First-principles data

H12Si108 model of a-Si:H with 10% H, one triplet O2 molecule by rev-vdW-DF2 on r2SCAN+rVV10 geometries (remark: not checked against measurements; a learned potential made the glass; the search can miss sites where the gas takes an electron or reacts; for the intact gas, which may also react with the glass; may be too low, as a cell with no path isn't counted; in some cells the gas reacts beyond the saddle, or another electronic state may be lower) → barrier to permeation (highest point of the easiest path through the glass, relative to the free gas, median from one cell) 1.07 eV, barrier to diffusion (highest point of the easiest path through the glass, relative to the lowest site, median from one cell) 1.16 eV
bare NiAl(110), surface Ni atom (bonded to H, 6 Al and 4 Ni, and to Si of the adsorbate; level with the adsorbate-free surface's top heavy atom; one of 2 alike) beside intact adsorbed SiH3(NEt2), coverage 1.08 per nm² by r2SCAN on r2SCAN+rVV10 geometries → Bader effective charge of nickel in the ground state -1.36 e, atoms-in-molecules (AIM) charge on Ni with the core vacancy present and its charge counted -0.59 e
gas-phase Si2H6 activation by Co(CO)2(NO) through oxidative addition to yield Co(SiH3)2(CO)2(NO) by ωB97M-V//ωB97X-D3(BJ) (remark: spin-contaminated) → Eckart κ(T) for the highest transition state at T = 100 °C 1, Eckart κ(T) for the highest transition state at T = 200 °C 1, Eckart κ(T) for the highest transition state at T = 300 °C 1, Eckart κ(T) for the highest transition state at T = 400 °C 1
4H-SiC (space group P63mc), interstitial Fe, 4H polytype, charge +1, spin 3/2, about C3v symmetry, nucleus: Si with 4 C at 1.86 to 1.94 Å and 1 Fe at 2.48 Å, 2.48 Å from the atom with the most spin, mean of 3 alike by DD-PBE0 on HSE06 geometries (remark: the isotropic part lacks core polarization) → Si-29 contact hyperfine constant -4.98 MHz, anisotropic ²⁹Si hyperfine constant b (A∥ = a + 2b) 0.71 MHz
clean cobalt (0001) surface, reaction MoCl5 → MoCl5* (between the inhibitors) at a full inhibitor layer of acetylacetone (enol) (bound by Hacac → C5H7O2* + ½ H2; 2.7 per nm²), simulation cell cross-section 1.47 nm² by optB88-vdW//r2SCAN+rVV10 (remark: not checked against measurements; the adsorbed precursor is ionized, so this holds only at about one per cell; the inhibitors move aside, over an unknown barrier; the top may be a constrained point on the way into the layer) → ETS − EIS, with the adsorbed state as initial state (IS) 2.08 eV
non-crystalline Si3N4 with 4.3 surface NH2 and 4.3 surface NH per square nanometer, reaction N-H* + GeH4 → N-GeH3* + H2, surface cell area 1.16 nm², p = 10 Pa by transition-state theory on ωB97M-V//r2SCAN+rVV10 (remark: not checked against measurements; its edge-sharing tetrahedra may be unusually reactive; one patch of a glass that a learned potential made; the slab has a lower form) → common logarithm of k_des in s⁻¹ for the volatile product at 250 °C 12.8
the gas-phase dissociative ionization e⁻ + WOCl4(NCMe) → WOCl3(NCMe) + Cl⁺ + 2 e⁻, NCMe: acetonitrile by B2GP-PLYP-D3(BJ)//ωB97X-D3(BJ) (remark: not checked against measurements) → thermodynamic energy threshold E_thr at 0 K 15.55 eV
sodium–yttrium neutral-atom pair in isolation, lowest-energy state found, separate α and β spatial orbitals by scalar-relativistic Hartree-Fock (remark: unlike r2SCAN's) → excess of α over β electrons at an interatomic distance of 0.7 Å 4, excess of α over β electrons at an interatomic distance of 0.8 Å 4, excess of α over β electrons at an interatomic distance of 0.9 Å 4, excess of α over β electrons at an interatomic distance of 1 Å 2, excess of α over β electrons at an interatomic distance of 1.1 Å 2, excess of α over β electrons at an interatomic distance of 1.2 Å 2
InGaZnO4 (space group P2/m, #10), N interstitial defect, Ga and Zn ordered in rows, charge +2, spin 1/2, about Cs symmetry, nucleus: Zn with 3 O at 1.94 to 1.96 Å, 2.99 Å from the atom with the most spin, mean of 2 alike by DD-PBE0 on HSE06 geometries (remark: the isotropic part lacks core polarization) → ⁶⁷Zn Fermi contact parameter a 5.69 MHz, axial hyperfine parameter b(⁶⁷Zn) (where A∥ = a + 2b) 0.51 MHz
amorphous SiO2 with a surface OH density of 4.1 nm⁻², F atom (bonded to Si of the surface) of reacted BF3 (split into BF2 (on O) and F (on Si)), adsorbed at a surface density of 0.69 × 10¹⁴ per cm² by r2SCAN on r2SCAN+rVV10 geometries (remark: one small patch, and a learned potential made the glass; the surface is metastable, as it has a lower form; other products may be lower) → Bader effective charge of fluorine in the ground state -0.85 e, atoms-in-molecules (AIM) charge on F with the core vacancy present and its charge counted -0.03 e, change in adsorbate Bader electron population from the ground state to the core-hole state (overestimates electron transfer) 0.18
Mg/Nb co-substituted wurtzite GaN with cation-site fractions of 4.17% Mg and 2.08% Nb, σ = 0, single SQS configuration, Ga45Mg2NbN48 by r2SCAN+rVV10 → Ga effective coordination number 4.0, mean bond distance of Ga to its bonded neighbours 1.945 Å, Mg effective coordination number 4.0, mean bond distance of Mg to its bonded neighbours 2.039 Å, Nb effective coordination number 4.0, mean bond distance of Nb to its bonded neighbours 1.950 Å
Ti_Mo with an adjacent Se vacancy in freestanding single-layer 2H-MoSe2 by dielectric-dependent range-separated hybrid r2SCAN (remark: such values missed their lab check) → trap level Et − Ev (-/2-) 1.94 eV, trap depth Ec − Et (-/2-) 0.49 eV, vacuum-aligned ε(-1/-2) -4.04 eV
the gas-phase dissociation AuCl(CO) → AuCl + CO by PBE0-D3(BJ)//ωB97X-D3(BJ) (remark: not checked against measurements) → bond dissociation energy (BDE) at 0 K 2.46 eV
Si0.5Ge0.5(100)-(2×1) slab with every dimer atom bonded to a single H, etch step (*Ge)2(*SiH)GeH + Cl2(g) → (*Ge)2GeHCl + *SiHCl (Cl2 breaking the Ge-Si dimer bond), 1.22 nm^2 surface supercell by HSE06-D3(BJ)//r2SCAN+rVV10 with a ωB97M-V cluster correction (remark: r2SCAN+rVV10 missed its lab check on barriers; a lower path may exist; one random arrangement of the alloy) → forward activation barrier starting from the adsorbed reactant 0.78 eV, saddle-point energy relative to the separated reactants 0.62 eV, transition-state energy relative to the final state, ETS − EFS 3.98 eV, largest cumulative energy rise between any state and a later one on the reaction pathway 0.78 eV
reaction cyclo[CCHCHCHCH]* → cyclo[CCCHCHCH]* + H* on Al3Sc(111) by non-spin-polarized r2SCAN+rVV10//rev-vdW-DF2 (remark: the same calculation in rev-vdW-DF2 missed its lab check; these minima needn't be the lowest) → forward barrier height from the neighbouring reactant-side minimum to the transition state 1.317 eV, transition-state energy relative to the local minimum just after it on the reaction path 1.329 eV
amorphous In-Ga-Zn oxide (In:Ga:Zn = 1:2:1), O atom (neighbours Ga at 1.84 Å (which has 4 O), Ga at 1.93 Å (5 O), In at 2.10 Å (5 O), Zn at 2.30 Å (5 O)), defect-free, quenched sample 1, 1 eV broadening, energy scale calibrated to ZnO's measured peak by LAK with a full core hole on r2SCAN geometries (remark: not checked against measurements; a learned potential made the glass) → O K-edge σ_abs at peak 1 of 2 1.25 Mb, X-ray absorption cross-section σ at the 2nd of 2 O K-edge peaks 1.07 Mb